First-principles data

* V_O + 2 H near the amorphous SiO2/amorphous InGaZnO4 interface, model 2, distance from interface 1 into the amorphous InGaZnO4: 0.5 Å: HISS (remark: one site in one model; includes a wider rearrangement of the stack; a lower structure may be missing; the passivant doesn't stay bonded at the defect; a nearby site is lower; a lower state of another sort isn't counted; an unsure charge correction; not checked against measurements) passivation reaction energy referenced to H2 molecules, with the Fermi level at mid-gap of amorphous InGaZnO4 (negative = exothermic) -3.03 eV
* (101) surface of α-cristobalite SiO2 with a single-silanol density of 4.9 nm⁻², C atom (in C4H14HfN3; bonded to 3 H and N; one of 4 alike) of the adsorbed product of the step O-Hf(C5H5)(NMe2)2* + NH3 → O-Hf(NH2)(NMe2)2* + CpH (earlier: HfCp(NMe2)3 binds at O-H and loses NMe2 as HNMe2), surface coverage 0.61 nm⁻²: PBEsol ΔSCF on r²SCAN+rVV10 geometries (remark: its lab check passed, but had no case like this; the product may have lower forms) C 1s binding energy (referenced to the vacuum level of the adsorbate-free surface, calibrated to one measured line) 290.84 eV
* bare, unpassivated (100) TiN, surface Ti atom (bonded to 5 N, and to C of the adsorbate; 0.1 Å below the adsorbate-free surface's top heavy atom) beside intact adsorbed (benzene)(1,3-cyclohexadiene)ruthenium, surface coverage 0.86 nm⁻²: r²SCAN ΔSCF on r²SCAN+rVV10 geometries (remark: its lab check passed, but had no case like this; partly dissociated, with a bond stretched by over 18%; its calibration, in a metal, may not carry over) Ti 2p3/2 BE (vs. E_F, one-point calibration to experiment) 454.80 eV
* isolated neutral Cd–Lu atom pair, lowest-lying state found, taken as positive with the positive pole at Lu: scalar-relativistic r²SCAN μ(R = 1.5 Å) 3.60 D, μ(R = 1.6 Å) 3.58 D, μ(R = 1.8 Å) 3.35 D, μ(R = 2 Å) 3.11 D, μ(R = 2.2 Å) 0.87 D, μ(R = 2.4 Å) 0.77 D
* [Fe(CH4N2O)(H2O)5]³⁺ in aqueous solution, octahedral, sextet, ligand bound by 1 carbonyl O; ligand, in any protonation state: urea: B3LYP-D4/C-PCM with 12 explicit outer waters mean bond length from Fe to the ligand's carbonyl O 1.970 Å, mean bond length ⟨Fe–O_w⟩ 2.046 angstrom, count of donated hydrogen bonds to outer-sphere water 10, number of H-bonds accepted by the solute from the outer waters 1
* Ru(0001) with a quarter monolayer of atomic oxygen adsorbed at hcp hollows in a (2×2) arrangement, surface Ru atom (bonded to 9 Ru, and to Cl of the adsorbate; 1.2 Å below the adsorbate-free surface's top heavy atom; one of 3 alike) beside reacted SiCl4 (split into Cl2Si (on O and Ru) and 2 × Cl (on Ru)), surface coverage 0.99 nm⁻²: r²SCAN on r²SCAN+rVV10 geometries (remark: other products may be lower) ground-state QTAIM charge of Ru 0.12 e, QTAIM charge of Ru in the presence of the core hole, including the hole's charge -0.17 e, initial-state Ru 3d5/2 CLS range over like atoms (max − min) 0.16 eV
* single Pt adatom on free-standing pristine graphene under 6% biaxial tensile strain, at the highest point of the minimum-energy path through the sheet: r²SCAN+rVV10 magnitude of z relative to the sheet midplane 1.18 angstrom, Bader charge of Pt 0.36 e, Pt magnetic moment (Hirshfeld) 0.00 Bohr magnetons, N↑ − N↓ 0 Bohr magnetons, nearest-neighbour Pt–C distance 1.94 angstrom, structural deformation energy of the sheet 7.11 eV
* solid Cu(C7H11N2)(C5H12Si) (C7H11N2 has SMILES CC([NH-])=CC1=NCCC1, C5H12Si has SMILES C=C[Si](C)(C)C), molecular crystal, space group P21/c, 4 formula units per primitive cell: r²SCAN-D4//rev-vdW-DF2 (remark: the same calculation in rev-vdW-DF2 missed its lab check on differences between like compounds) E_sub (no ZPE or thermal corrections) 105.4 kJ/mol, heat of sublimation at 298 K 100.6 kJ/mol, D4 dispersion contribution to the static sublimation energy 71.5 kJ/mol
* CH2NCH2CH2N(ads) → CHNCH2CH2N(ads) + H(ads) on NiAl(110) with mixed Al/Ni termination: harmonic transition-state theory on rev-vdW-DF2 (remark: this method missed its lab check on barriers) log10 k_fwd (s⁻¹) at 200 °C 6.0, log10 k_fwd (s⁻¹) at 300 °C 7.4, log10 k_fwd (s⁻¹) at 400 °C 8.3, log10 k_b (s⁻¹ per site, unit coverages) at 300 °C 6.0
* gas-phase reaction LaH3 + NH3 → LaH2(NH2) + H2: r²SCAN-D4//PBE0-D3(BJ) (remark: not checked against measurements) reaction enthalpy at 298 K -111.5 kJ/mol
* low-density amorphous structure of InGaZnO4 at 5.53 grams per cubic centimetre, In atom (bonded to 5 O at 2.05 to 2.22 Å) (the higher in coupling of 2 such), pristine structure from quench run 1: DFT (r2SCAN) (remark: such values missed their lab check, which had only other elements; a learned potential made the glass) ¹¹⁵In quadrupole coupling C_Q (eQV_zz/h) 163 MHz, EFG tensor asymmetry 0.53
* adsorbed MoOCl4 on Si-terminated Mo5Si3(110): r²SCAN+rVV10//rev-vdW-DF2 (remark: the same calculation in rev-vdW-DF2 missed its lab check) ΔE_ads (negative for stable adsorption) -3.83 eV, formation energy w.r.t. Mo(s) + HCl(g) + H2O(g) + H2(g) -4.52 eV
* BHBr2⁻(g) → BBr2(g) + H⁻(g): ωB97M-V//ωB97X-D3(BJ) (remark: not checked against measurements) dissociation energy (T = 0 K) 4.19 eV
* the reaction Mo(N(CH3)2)4* → Mo(N(CH3)2)3* + N(CH3)2* on Si-terminated tetragonal MoSi2(112) precovered with 15.7 Si per nm², 1.65 nm² cell: harmonic transition-state theory on r²SCAN+rVV10//rev-vdW-DF2 (remark: the same calculation in rev-vdW-DF2 missed its lab check on clean surfaces' barriers; the barrier may be too high, as the path starts above the reactants' lowest state; the search may have missed a lower arrangement of the layer; the layer is metastable) log10 of the reactive sticking coefficient at 300 °C 0.0
* an O vacancy holding one H in amorphous Ga-Zn oxide (Ga:Zn = 1:1), charge 0, with H bonded to Zn at 1.63 Å, Zn at 1.64 Å, and 2.76 Å from the nearest O: DFT (r2SCAN) (remark: a learned potential made the glass) Bader charge of H -0.42 e
* vacuum-separated Hf0.5Zr0.5O2 (001) slab containing 2 cation layers and constructed from the monoclinic structure (space group P21/c), alternating Hf and Zr planes, 2 O per surface per 27 Å² cell replaced by 2 F each: HSE06 on r²SCAN+rVV10 geometries (remark: not checked against measurements) surface energy per unit area (mean of both faces, relative to the crystal and free HF and H2O at 0 K) -0.98 J/m², relative energy ΔE with the bulk m-phase (P21/c) and isolated HF and H2O at 0 K as reference states -817.1 meV per cation, ΔE_bulk of the parent phase relative to the m-phase (P21/c) 0.1 meV per cation, energy of the exchange reaction between the bare film and HF, evolving H2O, per O replaced by 2 F (negative if exothermic) -2.286 eV, vacuum-level difference ΔE_vac between the two sides (absolute value) 0.09 eV, ΔIP vs. bare film (bulk VBM reference, mean of both surfaces) 2.54 eV
* reaction Al(N(CH3)2)2* + TiCpCl3* → Al(N(CH3)2)2Cl* + TiCpCl2* on Al-terminated Al3Ti(110): RPBE//rev-vdW-DF2 (remark: this method puts whole depositions too far uphill) reaction energy E_rxn, non-interacting separate adsorbates -0.59 eV
* platinum substituting for a single silicon atom 0.6 Å beneath the nickel-terminated (100) surface of delta-Ni2Si, crystal axes b, a, c in order of increasing length: rev-vdW-DF2 (remark: this method missed its lab check on pure metals) segregation energy relative to the equivalent site 3.5 Å below the surface (negative if this site is favored) -0.15 eV
* clean TiO2 anatase (101), ordered monolayer of the carboxylic acid C9H18O2 (R-COOH → RCOO* + H*, R = octyl, H* on a surface anion), 2-molecule cell, 3.45 molecules/nm²: rev-vdW-DF2 (remark: this kind of calculation missed its lab check; such tilts were far too large; protons moved, so the layer isn't quite the equation's product) avg. tail tilt vs. surface normal 51 degrees
* diamond cubic Si (Fd-3m), N on Si's site, charge 0, spin 1/2, about C3v symmetry, nucleus: Si with 4 Si at 2.32 to 2.35 Å, 2.32 Å from the atom with the most spin, mean of 3 alike: r²SCAN on HSE06 geometries Voronoi atomic spin population ρ 0.022 electrons
* interstitial C segregated to the tetragonal MoSi2(110)/TiN(111) interface with Ti termination of the TiN, optimal segregation site, A = 0.71 nm² per solute, coincidence lattice of 4:9 surface meshes, azimuthal rotation 0.1°, TiN strained by 0.9% and 0.6%: DFT (r2SCAN) (remark: an idealized interface, with no sites tried inside the TiN) smallest C-Si spacing around the C solute 1.83 angstrom, smallest C-Ti spacing around the C solute 2.10 angstrom, smallest C-Mo spacing around the C solute 2.46 angstrom, C solute charge from Bader analysis -2.49 e, atomic volume of the C solute (Voronoi) 9.4 Å^3
* gas-phase reaction SiHCl3 + CH3CH(CH3)OH → SiHCl2OCH(CH3)2 + HCl: transition-state theory with Eckart tunneling on PBE0-D3(BJ)//ωB97X-D3(BJ) (remark: the same calculation in ωB97M-V missed its lab check on rates) log₁₀ of the rate coefficient in cm³ molecule⁻¹ s⁻¹ at 100 °C in the high-pressure limit -20.8, log₁₀ of the rate coefficient in cm³ molecule⁻¹ s⁻¹ at 200 °C in the high-pressure limit -19.7, log₁₀ of the rate coefficient in cm³ molecule⁻¹ s⁻¹ at 300 °C in the high-pressure limit -18.9, log₁₀ of the rate coefficient in cm³ molecule⁻¹ s⁻¹ at 400 °C in the high-pressure limit -18.4
* monoclinic HfO2 (P21/c), C migration by the interstitial mechanism, path: the lowest for long-range travel along one line, charge +4: DFT (r2SCAN) (remark: a rival form or path lies close; not checked against measurements) lowest eigenvalue of the saddle-point elastic dipole tensor relative to the orientation-averaged ground state (positive for lattice expansion) -19.6 eV, second-largest eigenvalue of the migration dipole tensor P_sad − ⟨P_gs⟩, ground state averaged over its orientations, positive sign for dilation -8.3 eV, largest eigenvalue of ΔP_ij = P_ij(saddle) − ⟨P_ij(ground state)⟩ averaged over orientations (positive for lattice expansion) 12.1 eV
* first transition state in the aqueous cleavage of the Si-Si bond of Si(SiH3)F2-SiH3 (a cluster model of silicon) by NH3, 3 further explicit waters, etchant at 1 mol/L, associative path; at this point: Si-N forms and Si-O forms: ωB97M-V/SMD//B3LYP-D4 Wiberg bond order between the central Si and the leaving Si 0.90, IAO atomic charge at the Si centre 1.15 e, leaving Si atom charge (IAO) 0.29 e
* gas-phase reaction [CaBr2]2 → 2 CaBr2: a collision-limit estimate on r²SCAN-D4//PBE0-D3(BJ) (remark: not checked against measurements) upper limit of log10 k∞ (k∞ in s⁻¹) at 200 °C -5.3, upper limit of log10 k∞ (k∞ in s⁻¹) at 300 °C -1.4, upper limit of log10 k∞ (k∞ in s⁻¹) at 400 °C 1.4
* amorphous Ga2O3, Ga atom (with a share of the trapped electrons; neighbours O at 1.88, 1.88 and 1.94 Å; nearest metal Ga at 2.46 Å; 1.31 Å from the defect) at an O vacancy holding one H (charge -1; as H on metal; the missing O was bonded to 3 Ga; nearest metals Ga at 1.3 Å, Ga at 1.8 Å, Ga at 2.5 Å, Ga at 3.0 Å and Ga at 3.1 Å): LAK on r²SCAN geometries (remark: such values missed their lab check; a learned potential made the glass; metals trap two of the electrons, and in HSE06 such forms are almost never as stable as charge +1) ⁷¹Ga quadrupolar coupling constant C_Q -18.4 MHz, EFG tensor asymmetry 0.85
* gas-phase dissociation AlH3(py) → AlH2(py) + H, py: pyridine: r²SCAN-D4//ωB97X-D3(BJ) (remark: not checked against measurements) bond dissociation energy D_0 3.18 eV
* gadolinium-doped tetragonal ZrO2 (space group P42/nmc) with Gd on 6.25% of its cation sites and compensating vacancies on 1.56% of its O sites, film constrained in plane to the (111) net of the polar phase, biaxially strained by -3%, own lowest-energy orientation, alloy modeled by one Zr30Gd2O63 SQS: r²SCAN+rVV10 (remark: not checked against measurements; the tetragonal cell is distorted, and is tetragonal only on average) direction-averaged optical permittivity 4.91
* pristine Cu(111), Cl atom (bonded to Hf, and to Cu of the surface; one of 3 alike) of intact adsorbed HfCl4, surface coverage 1.14 nm⁻²: r²SCAN ΔSCF on r²SCAN+rVV10 geometries (remark: not checked against measurements) ΔE_B(Cl 2p3/2) relative to Hf-bonded Cl in HfCl4 gas with the surface's pre-adsorption work function added -2.77 eV, initial-state contribution to the Cl 2p3/2 core-level shift relative to Cl bonded to Hf in gas-phase HfCl4, with the work function of the adsorbate-free surface added -0.14 eV, final-state relaxation contribution to the Cl 2p3/2 chemical shift from chlorine bonded to hafnium in the free HfCl4 molecule, vacuum-referenced by adding the adsorbate-free surface's work function -2.63 eV
* monoclinic ZrO2 (#14), point defect Zr_i, charge -1, spin 1/2, about C1 symmetry, nucleus: Zr with 6 O at 2.13 to 2.48 Å and 2 Zr at 2.63 to 2.67 Å, part of the defect, 2.67 Å from the atom with the most spin: DD-PBE0 on HSE06 geometries (remark: not checked against measurements) e²qQ/h (⁹¹Zr) -56.4 MHz
* Al(CH3CH(CH3)O)I2(ad) → AlI2(ad) + CH3CH(CH3)O(ad) on γ-TiAl(110) (Al termination): rev-vdW-DF2 d(Al–O) at the transition state for the bond being cleaved 2.64 angstrom, imaginary frequency of the transition state (magnitude, rigid slab) 201 cm-1, q_ads(TS), net Bader charge -1.59 e, ΔZPE‡ (forward) -0.03 eV
* bilayer of H-WSTe (Te-W-S from the bottom) on WSe2 in AbA AbA stacking, anion positions in capital letters, lowest plane first, strained to remove the lattice mismatch: HSE06-D3(BJ) on r²SCAN+rVV10 geometries (remark: not checked against measurements) electrostatic potential offset between vacuum plateaus (top minus bottom) -1470.0 mV